Computed values

[HSE06] 4H-SiC (P63mc, no. 186), Ga–Sc defect pair (Ga_Si–Sc_Si), 4H polytype, charge -1, spin 1/2, on the hexagonal site of Si and the quasi-cubic site of Si, about Cs symmetry, nucleus: C with 4 Si at 1.87 to 1.90 Å, 2.82 Å from the atom with the most spin, mean of 2 alike: smallest-magnitude principal component of the carbon-13 HFC tensor = 7.58 MHz, principal ¹³C hyperfine coupling constant of intermediate magnitude = 7.74 MHz, A(¹³C) principal value (largest in magnitude) = 26.5 MHz, part of the ¹³C hyperfine constant a_iso due to core-electron spin polarization = -6.68 MHz